1. NbTaLiNaO6 (space group R3), -0.75% biaxial strain in the (0001) plane: HSE06@PBE computed band gap 5.08 eV
2. AlIn5As6 (space group Cm), -3% uniaxial strain along [010]: GGA-PBEsol computed band gap 0.00 eV